DFT results

| Formula | Symmetry | System | Method | Order–disorder Tc (MLIP cluster expansion, rescaled to DFT) [K] | Onset temperature of the fully disordered phase (DFT-scaled ML-potential cluster expansion) [K] | Fractional antisite occupancy at 1000 K from a cluster expansion fitted to a machine-learning interatomic potential and scaled to DFT [%] | Energy of ordering from an MLFF-trained cluster expansion scaled to density functional theory [meV/atom] |
|---|---|---|---|---|---|---|---|
| Ni2SbAs | Pmmn | pair: As Sb | PET-OMATPES scaled to r2SCAN, in a cluster expansion on structures that the potential relaxed and DFT didn't | 410 | 420 | 50 | 14 |
| Ni2InAs | Pmmn | pair: As In | PET-OMATPES scaled to r2SCAN, in a cluster expansion on structures that the potential relaxed and DFT didn't | 1770 | 1860 | 0.6 | 57 |